BaAu (Pnma, #62) (+1.5% uniaxial strain along [010]) was studied in PET-MAD-S 1.6 (machine-learned potential), where its energy relative to the unstrained cell equals 0.617 meV/atom and its uniaxial stress, positive in tension equals 0.348 GPa. La6AgAuO12 (C2/m) (-4.5% biaxial strain in the (001) plane, other dimensions held) was studied in DFT (PBEsol), where its energy relative to the unstrained cell equals 75.81 meV/atom and its mean in-plane stress, positive in tension equals -19.49 GPa. Within r²SCAN+D3(BJ), CS$_{2}$ (P4$_{2}$/mnm, #136) (+2.25% biaxial strain in the (001) plane) is found to have an energy relative to the unstrained cell of 0.347 meV/atom and a mean in-plane stress, positive in tension of 0.084 GPa. Ba2MgS2Br2 (I4/mmm) (+2.4% biaxial strain in the (001) plane) was studied in SevenNet-0 (machine-learned potential), where its energy relative to the unstrained cell equals 7.443 meV/atom and its mean in-plane stress, positive in tension equals 1.557 GPa. SnSi3O8 (Immm) (-0.75% uniaxial strain along [100]) was studied in MACE-MPA-0 (machine-learned potential), where its energy relative to the unstrained cell equals 0.765 meV/atom and its uniaxial stress, positive in tension equals -3.575 GPa. Ni7GaAs2 (I4/mmm) (+1% biaxial strain in the (001) plane) was studied in MACE-MPA-0 (machine-learned potential), where its energy relative to the unstrained cell equals 0.674 meV/atom and its mean in-plane stress, positive in tension equals 0.822 GPa. CaCuO2 (Cmmm) (+1.5% uniaxial strain along [001], other dimensions held) was studied in HSE06 hybrid DFT, where its energy relative to the unstrained cell equals 1.631 meV/atom and its uniaxial stress, positive in tension equals 2.895 GPa. Within PET-OMat-S (machine-learned potential), hexagonal VSi$_{2}$ (+2% uniaxial strain along [0001]) is found to have an energy relative to the unstrained cell of 5.688 meV/atom and a uniaxial stress, positive in tension of 6.957 GPa. TiPd$_{2}$ (I4/mmm, #139) (-1.5% uniaxial strain along [100]) was studied in MEAM (force field), where its energy relative to the unstrained cell equals 0.623 meV/atom and its uniaxial stress, positive in tension equals -0.849 GPa. ordered PbGe$_{0.75}$Sn$_{0.25}$ (Cmm2, #35) (+1% biaxial strain in the (100) plane) was studied in PET-OMat-S (machine-learned potential) (remark: doubtful: it relaxed to a cell whose proportions differ from the given one's by over 8%), where its energy relative to the unstrained cell equals 1.171 meV/atom and its mean in-plane stress, positive in tension equals 0.540 GPa. Within rigid-ion Morse (force field), CaGeO$_{3}$ wollastonite (P-1, #2) (+1.6% biaxial strain in the (001) plane) is found to have an energy relative to the unstrained cell of 3.547 meV/atom and a mean in-plane stress, positive in tension of 2.393 GPa. Within DFT (PBEsol), CaPdBN (P4/nmm, #129) (+2% biaxial strain in the (110) plane) (remark: doubtful) is found to have an energy relative to the unstrained cell of 9.533 meV/atom. Within GFN1-xTB (tight binding), ordered Si$_{0.5}$Ge$_{0.375}$Sn$_{0.125}$ (Pmm2, #25) (+4.5% biaxial strain in the (010) plane) is found to have an energy relative to the unstrained cell of 38.86 meV/atom and a mean in-plane stress, positive in tension of 5.368 GPa. Within rVV10+U, ordered Zn$_{0.5}$Hg$_{0.5}$S$_{0.5}$Se$_{0.5}$ (P3m1, #156) (-4.5% biaxial strain in the (10-10) plane) is found to have an energy relative to the unstrained cell of 26.95 meV/atom and a mean in-plane stress, positive in tension of -3.761 GPa. Within PET-OMat-S (machine-learned potential), Zr$_{3}$Ni$_{4}$Ge$_{2}$Si$_{2}$ (Immm, #71) (+3% biaxial strain in the (010) plane, other dimensions held) is found to have an energy relative to the unstrained cell of 28.18 meV/atom and a mean in-plane stress, positive in tension of 9.541 GPa. Ga$_{7}$P$_{4}$Sb$_{3}$ (R3m, #160) (+1.5% biaxial strain in the (11-20) plane, other dimensions held) was studied in r2SCAN meta-GGA, where its energy relative to the unstrained cell equals 5.091 meV/atom and its mean in-plane stress, positive in tension equals 2.369 GPa. ordered In$_{0.75}$Ga$_{0.25}$Te$_{0.5}$Se$_{0.5}$ (R3m, #160) (+1.2% biaxial strain in the (0001) plane) was studied in rev-vdW-DF2, where its energy relative to the unstrained cell equals 1.758 meV/atom and its mean in-plane stress, positive in tension equals 0.756 GPa. Within PET-OMAD-S (machine-learned potential), CaCu$_{2}$O$_{3}$ (Pmmn, #59) (-1.5% uniaxial strain along [100]) is found to have an energy relative to the unstrained cell of 1.062 meV/atom and a uniaxial stress, positive in tension of -1.833 GPa. MgLaIrGe$_{2}$ (I-4m2, #119) (+3.6% uniaxial strain along [001]) was studied in PET-MAD-S 1.6 (machine-learned potential), where its energy relative to the unstrained cell equals 4.753 meV/atom and its uniaxial stress, positive in tension equals 2.252 GPa. BaZrO$_{3}$ (I4/mcm, #140) (+6.75% shear strain between [100] and [001]) was studied in rigid-ion Morse (force field) (remark: doubtful), where its energy relative to the unstrained cell equals 17.45 meV/atom and its shear stress equals 5.616 GPa. Within PET-OMAD-S (machine-learned potential), BaRhIrSn$_{2}$ (I-4m2, #119) (+1.2% biaxial strain in the (100) plane) is found to have an energy relative to the unstrained cell of 2.475 meV/atom and a mean in-plane stress, positive in tension of 1.358 GPa. MoPtGa (Cmmm, #65) (+2% uniaxial strain along [100]) was studied in PET-OMat-S (machine-learned potential), where its energy relative to the unstrained cell equals 1.048 meV/atom and its uniaxial stress, positive in tension equals 1.253 GPa. Sc$_{5}$CuSe$_{6}$S$_{2}$ (R3m, #160) (-0.5% biaxial strain in the (0001) plane) was studied in r2SCAN meta-GGA, where its energy relative to the unstrained cell equals 0.435 meV/atom and its mean in-plane stress, positive in tension equals -0.532 GPa. Within DFT (PBEsol), PbNiBiF (P4/nmm) (+0.75% uniaxial strain along [001]) is found to have an energy relative to the unstrained cell of 0.102 meV/atom and a uniaxial stress, positive in tension of 0.125 GPa. MgCd2Hg2Te5 (I-4m2) (-1% uniaxial strain along [001]) was studied in PET-MAD-S 1.6 (machine-learned potential), where its energy relative to the unstrained cell equals 0.168 meV/atom and its uniaxial stress, positive in tension equals -0.147 GPa. ordered In$_{0.4}$Al$_{0.6}$As$_{0.2}$P$_{0.8}$ (R3m, #160) (+1.6% biaxial strain in the (0001) plane) was studied in GFN1-xTB (tight binding), where its energy relative to the unstrained cell equals 4.314 meV/atom and its mean in-plane stress, positive in tension equals 1.853 GPa. Within r2SCAN meta-GGA, cubic perovskite KTaO$_{3}$ (+2.25% shear strain between [110] and [001]) is found to have an energy relative to the unstrained cell of 2.158 meV/atom and a shear stress of 2.415 GPa. Within PET-OMat-S (machine-learned potential), IrNi3Ge2Si2 (Pm) (-1.2% uniaxial strain along [001]) is found to have an energy relative to the unstrained cell of 0.724 meV/atom and a uniaxial stress, positive in tension of -1.405 GPa. Within SevenNet-l3i5 (machine-learned potential), Sc$_{2}$W$_{2}$BC$_{2}$ (P1, #1) (-0.8% biaxial strain in the (001) plane) is found to have an energy relative to the unstrained cell of 1.803 meV/atom and a mean in-plane stress, positive in tension of -2.700 GPa. Ta2W3Mo2 (R-3m) (+1% biaxial strain in the (0001) plane) was studied in EAM (force field), where its energy relative to the unstrained cell equals 4.575 meV/atom and its mean in-plane stress, positive in tension equals 4.447 GPa. Within EAM (force field), Ti$_{2}$CuAl (P2$_{1}$/m, #11) (+1.2% uniaxial strain along [100]) (remark: doubtful: it relaxed to a cell whose proportions differ from the given one's by over 8%) is found to have an energy relative to the unstrained cell of 0.211 meV/atom and a uniaxial stress, positive in tension of 0.326 GPa. A free-standing 2D crystal of ordered Hf$_{0.8}$Zr$_{0.2}$Se$_{2}$ (+3% biaxial strain in its plane) was studied in MACE-MPA-0 (machine-learned potential), where its energy relative to the unstrained cell equals 16.79 meV/atom and its mean in-plane stress, positive in tension equals 2.025 N/m.